We ran HSE on trigonal LiRhS₂ (P3̄m1) and found that its calculated electronic band gap is 1.9 eV. When monoclinic Au₂MgSiO₄ (C2/m) is calculated with r2SCAN+D3(BJ), the calculated electronic band gap is 0.5 eV.